Simulation summary

Task: estimate the r²SCAN with HSE06 band edges result for Ti-site Nb (Nb_Ti) in titania-II (Pbcn, orthorhombic) (Δμ at the growth limit of lowest defect ΔHf) (remark: further charges may be stable).
Answer: defect formation energy at the valence band maximum (q = +1) -3.36 eV

Task: estimate the r²SCAN+rVV10 with HSE06 band edges result for Mn on Cd's site in Cd4Te3Se (R3m) (site 3a at 0 0 0.74, in the growth that favours it most).
Answer: defect formation energy at the valence band maximum (q = 0) 0.27 eV

Task: estimate the HSE result for S-site Br (Br_S) in rhombohedral platinum(IV) sulfide (R-3m, rhombohedral).
Answer: donor level (1+/0) above Ev 1.32 eV, donor level (1+/0) below Ec 0.75 eV, acceptor level (0/1-) above Ev 1.88 eV and acceptor level (0/1-) below Ec 0.20 eV

Q: What does r²SCAN+rVV10 give for trigonal CePuPBr2 (P3m1, trigonal)?
A: The interband ε2 at 3 eV is 4.6 and the interband ε2 at 5 eV is 4.1.

Q: What does r²SCAN give for monoclinic SrCa3Zn (P21/m, monoclinic)?
A: The abs(CQ) for Zn is 6.93 MHz and the max. NQR freq. (Zn) is 1.85 MHz.

Q: What does r²SCAN give for the 197Au Mössbauer spectrum of tetragonal Zr2Pt2Au (P4/mbm, tetragonal)?
A: The Au quadrupole splitting is 2.47 mm/s, the EFG Vzz (Au) is 23.3 ×10²¹ V/m² and the EFG asymmetry parameter η at the Au site is 0.00.

Task: estimate the r²SCAN with HSE06 band edges result for Cl on O's site in CuNbO3 (P21/c) (site 4e at 0.25 0.62 0.01) (remark: further charges may be stable).
Answer: donor level (1+/0) above Ev 1.81 eV and donor level (1+/0) below Ec 0.01 eV

Q: What does r²SCAN+rVV10 with HSE06 band edges give for Fm-3m PbSe(110) on Fm-3m Rb2S(110) (remark: this method missed its lab check)?
A: The conduction band offset ΔEc (positive if lower in Rb2S) is -1.46 eV.

Task: estimate the HSE06+SOC result for orthorhombic indium sesquioxide (Pnma, orthorhombic).
Answer: intrinsic carrier density at 900 K 3e+15 cm⁻³

Q: What does r²SCAN with HSE06 band edges give for interstitial In in spinel ZnIn2O4 (Fd-3m) (in the growth that favours it most) (remark: further charges may be stable)?
A: The defect formation energy at the valence band maximum (q = +1) is -1.16 eV.

Q: What does r²SCAN+SOC give for tetragonal Zr3Mn2Au (P4/mmm, tetragonal)?
A: The orbital moment μL of Mn for spins parallel to the c axis is -0.005 Bohr magnetons and the mL(Mn) with spins along the a direction is 0.000 Bohr magnetons.

Q: What does r²SCAN+rVV10 give for Sn3IrS8 (C2/m)?
A: The EFG Vzz (Ir) is 7.38 ×10²¹ V/m², the EFG asymmetry parameter η at the Ir site is 0.42, the abs(CQ) for Ir is 146 MHz and the max. NQR freq. (Ir) is 74.9 MHz.